ZrTi₆Ge₄ (No. 12), Si_Ge (10-fold site), 1 in 12 by r2SCAN meta-GGA → a-axis length 9.452 Å, lattice parameter b 5.457 Å, cell parameter along the c axis 7.708 Å, mean dopant–neighbour distance over the 10 closest atoms 2.706 Å, relative change in mean atomic volume -0.282 %